When La2Ni4InSn3 (P-4m2) is calculated with r²SCAN, the formation energy from the elements is -0.55 eV/atom. When Ba$_{2}$TbReO$_{6}$ (Fm-3m, cubic) is calculated with r²SCAN, the formation energy from the elements is -2.92 eV/atom. Experiment gives AlCl3·6H2O (R-3c) a formation enthalpy of -2691.6 kJ/mol for AlCl3(H2O)6 (hexagonal, 298 K). When AlCl3·6H2O (R-3c) is calculated with r²SCAN+rVV10, the formation energy from the elements is -1.32 eV/atom. We ran r²SCAN on Y$_{4}$Ga$_{2}$Te (I-42d, tetragonal) and found that its formation energy from the elements is -0.88 eV/atom.